HSE06 hybrid DFT gives cubic SnMg6O8 in P4332 a net moment of 0.00 μB/atom.

r²SCAN+rVV10 gives monoclinic antimony phosphide (SbP) in P2/m a net moment of 0.00 μB/atom.

r2SCAN meta-GGA gives Eu3(BO3)2 in C2/c a net moment of 1.91 μB/atom.

r2SCAN meta-GGA gives trigonal Y2NaPS2 in P-3m1 a net moment of 0.00 μB/atom.

r²SCAN+U gives Sr9Fe5WO21 in Cm (remark: the magnetic order is undecided) a net moment of 0.33 μB/atom.

r²SCAN+rVV10 gives rhombohedral Mo3Nb4Cu4Se14 in R-3 a net moment of 0.00 μB/atom.

DFT-LDA predicts that double perovskite NbLuBa2O6 has a net moment of 0.00 μB/atom.

r2SCAN meta-GGA gives tetragonal Mn6C3Sb2 in P42/m a net moment of 1.42 μB/atom.

r2SCAN meta-GGA gives tetragonal Pd4Ru5V7 in P4mm a net moment of 0.04 μB/atom.

r2SCAN meta-GGA gives monoclinic TcTa16Ba7O48 in Cm (remark: the magnetic order is undecided) a net moment of 0.00 μB/atom.

r2SCAN meta-GGA gives cubic TaTi7N8 in Fm-3m a net moment of 0.00 μB/atom.

r²SCAN+rVV10 gives hexagonal AlSb3 in P63mc a net moment of 0.00 μB/atom.